Calculated properties

Mn2FePt2CoAl2 in P-4m2 was studied in PBEsol+DMFT, where its computed E$_{g}$ equals 0.00 eV.
Within r2SCAN, CoAu$_{2}$Sn$_{4}$ in C2/m is found to have a N(E) within ~0.2 eV of E$_{F}$ of 0.436 states/eV per atom.
Within PET-OMat-S (machine-learned potential), Fe$_{7}$Pt$_{2}$Co$_{5}$ in P4/mmm is found to have an elastic modulus C$_{44}$ of 108.5 GPa, an isotropic Poisson ratio (VRH) of 0.322, a longitudinal wave speed c$_{L}$ in a polycrystal of 5.224 km s⁻¹, a transverse sound velocity v$_{t}$ of the polycrystalline aggregate of 2.677 km s⁻¹ and a Θ$_{D}$ (elastic) of 387.8 K.
Al4InGaN2 in P-6m2 was studied in r2SCAN, where its ρ equals 4.939 g cm⁻³, its mean NN distance equals 2.238 Å, its unit cell dimension a equals 2.936 Å, its cell length c equals 14.43 Å and its average nearest-neighbor distance at the 3-coordinate Al site equals 2.073 Å.
Ti$_{3}$NiPd$_{2}$Ge$_{2}$Si in Amm2 was studied in PBEsol, where its cell volume per atom equals 14.4 A^3/atom.
Within vdW-DF3-opt1, Hf$_{4}$Ru$_{5}$In in P4/mmm is found to have a ΔH$_{f}$ of -0.68 eV atom⁻¹.
Ir$_{2}$AgRu$_{4}$ in Imm2 (external pressure of 6 GPa) was studied in LDA, where its N(E) within ~0.2 eV of E$_{F}$ equals 0.962 states/eV per atom.
Ac$_{2}$SeTeH$_{2}$ in P$\bar{3}$m1 was studied in PBEsol, where its Θ$_{D}$ (elastic) equals 269.6 K.
LuNbSe4 in C2/c was studied in SevenNet-0 (machine-learned potential), where its bulk modulus B$_{0}$ equals 51 GPa.
PdSn$_{3}$ in Cmce (ε$_{biax}$ = +1% in the (001) plane) was studied in PBEsol, where its N(E) within ~0.4 eV of E$_{F}$ equals 0.374 states/eV per atom, its strain energy equals 1.604 meV per atom and its average in-plane stress (tensile positive) equals 1.316 GPa.
Co$_{3}$Al$_{2}$Se$_{6}$ in R3 (uud spin arrangement) was studied in HSE06, where its net magnetization equals 0.27 μB/atom.
MgAu2SiS2Se2 in C2 was studied in LDA, where its cell volume per atom equals 21.0 A^3/atom.
Pb$_{2}$FeNbO$_{6}$ in Fm$\bar{3}$m (under uniaxial strain of +1.6% in the [110] direction) was studied in r2SCAN (remark: not the ground state), where its net magnetization equals 0.50 μB/atom.
Within r2SCAN+SOC, CaLaGaSi in Amm2 is found to have a N(E) within ~0.2 eV of E$_{F}$ of 0.376 states/eV per atom and an average Fermi velocity of 3.320 10⁵ m/s.
GaBN$_{2}$ in P$\bar{4}$m2 was studied in TASK, where its electron effective mass equals 0.44 m₀.
NbV$_{4}$Rh in F$\bar{4}$3m (+3% axial strain along [001] at fixed cross-section) was studied in r2SCAN, where its N(E) within ~0.2 eV of E$_{F}$ equals 1.260 states/eV per atom, its strain energy equals 10.89 meV per atom and its σ$_{uniaxial}$ (tensile > 0) equals 7.840 GPa.